PET-OMat-S (machine-learned potential) run on Mo2NbTaP4 [Amm2] finished: volume = 15.3 Å³ per atom
hybrid DFT (HSE06) run on BaSbO3 [R-3], -0.75% biaxial strain in the (11-20) plane finished: lattice constant c = 14.51 Å, density = 6.777 g/cm³, mean distance to the nearest neighbour = 2.178 Å, shortest distance from O to its first shell of neighbours = 1.996 Å, longest distance from O to its first shell of neighbours = 2.248 Å, strain normal to the (11-20) plane = 0.721 %
DFT (PBEsol) run on CoNi3Ag2 [P2/m], on the lattice of CoNi3Cu2 finished: net moment = 0.47 μB per atom
DFT (PBEsol) run on SbGeSi6 [R3] finished: bulk modulus = 72 GPa
HISS run on Mg5HgS4Te2 [R3] finished: mean electron mass = 0.28 electron masses
DFT (r2SCAN) run on Pb3Sn3Si2 [P3m1], +0.5% biaxial strain in the (0001) plane (remark: without LO-TO splitting) finished: top optical phonon = 406 cm⁻¹
DFT (r2SCAN) run on InHf4LiC2 [P-6m2] finished: energy of formation = -0.63 eV per atom
rVV10 run on TaTi3Se6Te2 [P2/m], on the lattice of Hf3TaSe6Te2 finished: density of states within about 0.4 eV of the Fermi level = 0.629 states/eV per atom